{"compound": "(210)-oriented orthorhombic MnB₂ surface", "space_group": "Pnma, No. 62", "experiment": "MnB2 (P6/mmm): work function 4.14 eV (thermionic constant term, thermionic emission)", "method": "DFT-r2SCAN", "electron work function [eV]": 4.06}
{"compound": "(210)-oriented Cr3Si-type SnMo₃ surface", "method": "DFT-r2SCAN", "electron work function [eV]": 4.35}
{"compound": "(100)-oriented triclinic FePrGe₂ surface", "space_group": "P1̄, No. 2", "method": "DFT-r2SCAN", "electron work function [eV]": 4.00}
{"compound": "(112̄3)-oriented trigonal SnGe₂ surface", "space_group": "P3̄m1, No. 164", "method": "DFT-r2SCAN", "electron work function [eV]": 4.22}
{"compound": "InVO2", "space_group": "C2/m", "system": "(001) surface", "method": "DFT-r2SCAN", "electron work function [eV]": 3.46}
{"compound": "(022̄1)-oriented trigonal In₃Ni₂ surface", "space_group": "P3̄m1, No. 164", "system": "NSP calculation", "method": "DFT-r2SCAN", "electron work function [eV]": 4.28}
{"compound": "(110)-oriented orthorhombic Pt₃Mn₂ThSb₃ surface", "space_group": "Imm2, No. 44", "method": "DFT-r2SCAN", "electron work function [eV]": 4.29}
{"compound": "(010)-oriented orthorhombic Zr₄BN surface", "space_group": "Cmmm, No. 65", "method": "DFT-r2SCAN", "electron work function [eV]": 3.03}